Simulation summary

ωB97M-V//PBE0-D3(BJ) gives the gas-phase reaction HfCl3(O2CH) → HfHCl3 + CO2 (remark: not checked against measurements) a Δ‡H at 298 K (one step) of 177.1 kJ/mol, an activation Gibbs energy ΔG‡ at 298 K and 1 bar for a single step of 178 kJ/mol, an activation Gibbs energy ΔG‡ at 500 K and 1 bar for a single step of 178 kJ/mol and an activation Gibbs energy ΔG‡ at 700 K and 1 bar for a single step of 179 kJ/mol.
r2SCAN-D4//ωB97X-D3(BJ) predicts that the gas-phase silylation ScCp3 + SiH4 → Sc(SiH3)Cp2 + CpH (remark: not checked against measurements; the saddle lies below the separated products) has a 298 K activation enthalpy for the singlet channel measured from the separated-reactant asymptote of 76.1 kJ/mol.
PBE0-D3(BJ)//ωB97X-D3(BJ) predicts that the gas-phase reaction Al(CH3)3 + Si(NH2)(OSiH3)3 → Al(NHSi(OSiH3)3)(CH3)2 + CH4 (second reactant: a molecular model of an amino group on oxide; surface modeled: silicon oxynitride) (remark: not checked against measurements) has a 298 K activation enthalpy for the singlet channel measured from the separated-reactant asymptote of -9.3 kJ/mol.
PBE0-D3(BJ)//ωB97X-D3(BJ) predicts that the formation of MoH(OH)Cl4 from MoOCl4 and H2 via gas-phase addition (remark: not checked against measurements) has a 298 K activation enthalpy for the singlet channel measured from the separated-reactant asymptote of 202.2 kJ/mol.
r2SCAN-D4//PBE0-D3(BJ) predicts that the gas-phase reaction Ta(NtBu)(NMe2)3 + H2 → Ta(NtBu)H(NMe2)2 + HNMe2 (remark: not checked against measurements) has an enthalpy of activation, ΔH‡, at T = 298 K for a single step, with separated reactants as the zero of enthalpy of 97.2 kJ/mol.
CCSD(T)//PBE0-D3(BJ) gives the gas-phase reaction GeH4 + H2O → GeH3(OH) + H2 (remark: not checked against measurements; the barrier from the reactants' complex may be much higher) an enthalpy of activation, ΔH‡, at T = 298 K for a single step, with separated reactants as the zero of enthalpy of 207.2 kJ/mol.
CCSD(T)//PBE0-D3(BJ) predicts that the gas-phase reaction Cu(NEt2) → Cu(NHEt) + C2H4 (remark: not checked against measurements) has a Δ‡H at 298 K (one step) of 222.1 kJ/mol.
ωB97M-V//PBE0-D3(BJ) predicts that the gas-phase reaction SiMe3(OiPr) → SiMe3(OH) + propene (remark: not checked against measurements) has a Δ‡H at 298 K (one step) of 258.3 kJ/mol, an activation Gibbs energy ΔG‡ at 298 K and 1 bar for a single step of 255 kJ/mol, an activation Gibbs energy ΔG‡ at 500 K and 1 bar for a single step of 253 kJ/mol and an activation Gibbs energy ΔG‡ at 700 K and 1 bar for a single step of 251 kJ/mol.
CCSD(T)//PBE0-D3(BJ) gives the gas-phase reaction SiH3(NCO) → SiH2 + HNCO (remark: not checked against measurements) a Δ‡H at 298 K (one step) of 335.2 kJ/mol.
PBE0-D3(BJ) gives the gas-phase reaction Rh(allyl)(chd) + NH3 → Rh(NH2)(chd) + propene (chd: 1,3-cyclohexadiene) (remark: not checked against measurements; the saddle lies below the separated products; the barrier from the reactants' complex may be much higher) an enthalpy of activation, ΔH‡, at T = 298 K for a single step, with separated reactants as the zero of enthalpy of 67.6 kJ/mol and an entropic term ΔS‡ of the one-step barrier at 298 K and 1 bar, measured from separated reactants of -147 J/(mol K).
CCSD(T)//ωB97X-D3(BJ) predicts that the protonolysis reaction TaCl5(g) + CH3OH(g) → Ta(CH3O)Cl4(g) + HCl(g) (remark: the same calculation in ωB97M-V missed its lab check on activation energies; its basis overbinds saddles with such heavy atoms, so the barrier is probably too low) has a 298 K activation enthalpy for the singlet channel measured from the separated-reactant asymptote of -15.8 kJ/mol.
PW6B95-D3(BJ)//ωB97X-D3(BJ) gives the formation of MoH(O)(OH)I2 from MoO2I2 and H2 via gas-phase addition (remark: not checked against measurements) a 298 K activation enthalpy for the singlet channel measured from the separated-reactant asymptote of 172.6 kJ/mol.
PBE0-D3(BJ) gives the gas-phase reaction Si(NMe2)3(OiPr) → Si(NMe2)3(OH) + propene (remark: not checked against measurements) a Δ‡H at 298 K (one step) of 251.9 kJ/mol and an entropy change from reactants to transition state at 298 K and 1 bar, one step of 8 J/(mol K).
r2SCAN-D4//ωB97X-D3(BJ) predicts that the gas-phase reaction Mo(MeCp)(CO)2(NO) + Si(OH)(NH2)3 → Mo(OSi(NH2)3)(CO)2(NO) + MeCpH (second reactant: a molecular model of a silanol on nitride; surface modeled: silicon nitride; MeCpH: 1-methylcyclopentadiene) (remark: not checked against measurements; the saddle lies below the separated products; another of the model's groups binds in the highest saddle, which may lie too low; part of the path wasn't followed, so the barrier may be higher) has a 298 K activation enthalpy for the singlet channel measured from the separated-reactant asymptote of 39.8 kJ/mol.
PBE0-D3(BJ) gives the gas-phase reaction AlH2(hmds) → AlH + SiMe3(NHSiMe3) (hmds: bis(trimethylsilyl)amido) (remark: not checked against measurements) a Δ‡H at 298 K (one step) of 277.9 kJ/mol and an entropy change from reactants to transition state at 298 K and 1 bar, one step of 5 J/(mol K).
ωB97M(2)//PBE0-D3(BJ) predicts that the gas-phase reaction SiH2Cl2 + HF → SiHFCl2 + H2 (remark: not checked against measurements; the barrier from the reactants' complex may be much higher) has an enthalpy of activation, ΔH‡, at T = 298 K for a single step, with separated reactants as the zero of enthalpy of 130.0 kJ/mol.
ωB97M(2)//PBE0-D3(BJ) predicts that the gas-phase reaction InMe2(NiPr2) → InMe2(NHiPr) + propene (remark: not checked against measurements) has a Δ‡H at 298 K (one step) of 273.4 kJ/mol.
PW6B95-D3(BJ)//ωB97X-D3(BJ) gives the gas-phase protolysis Rh(acac)3 + CH3OH → Rh(CH3O)(acac)2 + Hacac (Hacac: acetylacetone (enol), acac: acetylacetonate) (remark: the same calculation in ωB97M-V missed its lab check on activation energies; the saddle lies below the separated products) a 298 K activation enthalpy for the singlet channel measured from the separated-reactant asymptote of 72.7 kJ/mol.
ωB97M-V predicts that the gas-phase reaction Ni(Me-amd)2 → NiH(Me-amd) + CH3NC(CH3)NCH2 (Me-amd: N,N'-dimethylacetamidinate) (remark: this method missed its lab check on main-group barriers; the saddle lies below the separated products; a bond opens before this saddle, over an unknown barrier; the products need a change of spin) has a one-step enthalpy of activation, 298 K of 141.2 kJ/mol and an Eyring activation entropy at 298 K and 1 bar (single step) of -26 J/(mol K).
ωB97M-V//PBE0-D3(BJ) gives the gas-phase reaction SnEt4 + H2O → SnEt3(OH) + C2H6 (remark: not checked against measurements; the barrier from the reactants' complex may be much higher) an enthalpy of activation, ΔH‡, at T = 298 K for a single step, with separated reactants as the zero of enthalpy of 137.0 kJ/mol, a single-step activation free energy from separated reactants at 298 K and 1 bar of 183 kJ/mol, a single-step activation free energy from separated reactants at 500 K and 1 bar of 213 kJ/mol and a single-step activation free energy from separated reactants at 700 K and 1 bar of 241 kJ/mol.
ωB97M-V//ωB97X-D3(BJ) predicts that the gas-phase reaction of Nb((CH3)3CN)(N(CH3)2)3 with NH3 to form the addition product Nb((CH3)3CNH)(N(CH3)2)3(NH2) (remark: not checked against measurements) has a 298 K activation enthalpy for the singlet channel measured from the separated-reactant asymptote of 73.7 kJ/mol.
RPBE//PBE0-D3(BJ) gives the gas-phase reaction Cu(acac)2 → Cu(acac)(CH3) + CH3C(O)CHCO (acac: acetylacetonate) (remark: the same calculation in ωB97M-V missed its lab check on main-group barriers; a bond opens before this saddle, over an unknown barrier) a one-step enthalpy of activation, 298 K of 182.9 kJ/mol.
PBE0-D3(BJ) predicts that the gas-phase reaction Bi(OMe)3 → BiH(OMe)2 + HCHO (remark: not checked against measurements) has a Δ‡H at 298 K (one step) of 161.8 kJ/mol and an entropy change from reactants to transition state at 298 K and 1 bar, one step of 9 J/(mol K).
ωB97M-V//PBE0-D3(BJ) gives the gas-phase reaction Al(CH3CH(CH2)CH3)2(CH3) → AlH(CH3CH(CH2)CH3)(CH3) + CH3C(CH2)CH3 (remark: this method missed its lab check on main-group barriers) a one-step enthalpy of activation, 298 K of 105.4 kJ/mol.
r2SCAN-D4//ωB97X-D3(BJ) predicts that the gas-phase protolysis MnCp2 + N2H4 → Mn(NH2NH)Cp + CpH (remark: the same calculation in ωB97M-V missed its lab check on activation energies; the saddle lies below the separated products; a ground state's spin is unsure) has an activation enthalpy at 298 K (from separated reactants, sextet path) of 44.1 kJ/mol.
PBE0-D3(BJ) predicts that the gas-phase reaction Hf(nBu)Cl3 → HfHCl3 + C4H8 (C4H8: 1-butene) (remark: not checked against measurements; the saddle lies below the separated products) has a Δ‡H at 298 K (one step) of 114.6 kJ/mol and an entropy change from reactants to transition state at 298 K and 1 bar, one step of -18 J/(mol K).
ωB97M-V//ωB97X-D3(BJ) predicts that the gas-phase reaction Si(CH3)2(N(CH3)2)2 + SiH(OSiH3)3 → SiH(CH3)2(N(CH3)2) + Si(OSiH3)3(N(CH3)2) (second reactant: a molecular model of a hydride; surface modeled: silica) (remark: not checked against measurements) has a 298 K activation enthalpy for the singlet channel measured from the separated-reactant asymptote of 92.8 kJ/mol.
PW6B95-D3(BJ)//ωB97X-D3(BJ) gives the protonolysis reaction NbBr5(g) + HCOOH(g) → Nb(HCOO)Br4(g) + HBr(g) (remark: the same calculation in ωB97M-V missed its lab check on activation energies) a 298 K activation enthalpy for the singlet channel measured from the separated-reactant asymptote of 6.3 kJ/mol.
CCSD(T)//PBE0-D3(BJ) predicts that the gas-phase reaction BH2(OMe) → BH + MeOH (remark: not checked against measurements; the saddle lies below the separated products) has a Δ‡H at 298 K (one step) of 455.8 kJ/mol.
PBE0-D3(BJ) gives the gas-phase reaction Hf(vinyl)(OMe)3 → HfH(OMe)3 + C2H2 (remark: not checked against measurements) a Δ‡H at 298 K (one step) of 208.8 kJ/mol and an entropy change from reactants to transition state at 298 K and 1 bar, one step of -3 J/(mol K).
PW6B95-D3(BJ)//ωB97X-D3(BJ) predicts that the gas-phase reaction SiCl3(CH2CH2CH3) + Si(OH)2(OSiH3)2 → Si(OH)(OSiH3)2(OSiCl2(CH2CH2CH3)) + HCl (second reactant: a molecular model of a geminal silanol; surface modeled: silica) (remark: not checked against measurements; part of the path wasn't followed, so the barrier may be higher) has a 298 K activation enthalpy for the singlet channel measured from the separated-reactant asymptote of 42.8 kJ/mol.
PBE0-D3(BJ) gives the gas-phase reaction B(iBu)Cl2 → BHCl2 + Me2C=CH2 (remark: the same calculation in ωB97M-V missed its lab check; the saddle lies below the separated products) a Δ‡H at 298 K (one step) of 129.6 kJ/mol and an entropy change from reactants to transition state at 298 K and 1 bar, one step of -19 J/(mol K).